We ran r²SCAN on the (011) surface of UPtGe [Imm2] (top layer Pt, then U) and found that its work function is 3.52 eV.